Calculated properties

DFT-PBEsol predicts that orthorhombic CoFeRh8 [Cmmm, #65] has an enthalpy of formation of 0.0 eV atom⁻¹.
DFT-r2SCAN predicts that TaPd9Sb2 [P4/mmm] has a density of states within about 0.4 eV of the Fermi energy of 0.486 states/eV per atom.
DFT-r2SCAN gives the (1 0 0) tetragonal Bi4Sc5Se surface [I4/mmm, #139] (8.3 Å slab) an average nearest-neighbour interatomic distance of 2.868 Å, a slab thickness between the outermost nuclei of 7.014 Å and a shortest interatomic distance d_min of 2.697 Å.
DFT-HSE06 predicts that the (1 0 1) tetragonal In4Rh5Mn surface [P4/mmm, #123] (12.4 Å slab) has a magnetic moment of 0.5 μB per atom.
DFT-HSE06 gives the (100) surface of PtAu3 [I4/mmm] (10.3 Å film) (remark: doubtful: it includes the strain energy of another functional's geometry) a surface formation energy of 1.2 J/m^2.
DFT-HSE06 predicts that Nb substituting for Ta in TaIr [I41/amd] (1 in 18) has a substitutional energy of 0.2 eV.
DFT (LDA) gives the Zn_Al defect (site 4 of 5) in trigonal Al5CuTi4 [P3m1, #156] (1 in every 20 substituted) (remark: doubtful: it includes the strain energy of another functional's geometry) a substitutional energy of 0.5 eV.
SG4 predicts that the (100) surface of Y3Sc7 [C2/m] (8.3 Å film) has a calculated energy band gap of 0.0 eV.